DFT results

We ran DD-PBE0 on HSE06 geometries on a pair made of a substitutional germanium impurity at the aluminum site and a vacant aluminum site in w-aluminum nitride (charge 0, spin 1, about C1 symmetry, nucleus: N with 3 Al at 1.87 Å, 3.47 Å from the atom with the most spin) and found that its ¹⁴N isotropic hyperfine coupling constant is 13.6 MHz, its dipolar hyperfine coupling T of ¹⁴N (A∥ = A_iso + 2T) is 17.8 MHz, its ¹⁴N nuclear quadrupole coupling constant is 5.16 MHz and its Voronoi atomic spin population ρ is 0.773 electrons.